Computed values

r2SCAN+rVV10 predicts that H-capped Si0.5Ge0.5(100)-(2×1) (one H per dimer atom) after uptake of 2.4 HF per nm² (1.23 nm² supercell) (remark: a rebuilt layer, which a real surface needn't reach; from a provisional projection; one random arrangement of the alloy) has an avg. ICOHP of intact Si–Ge/Si–Si back bonds, before modification, surface Si binding 1 added H of -5.34 eV and a mean back-bond ICOHP after the modification step for surface silicon bearing 1 added H (intact bonds to germanium and silicon only) of -5.45 eV.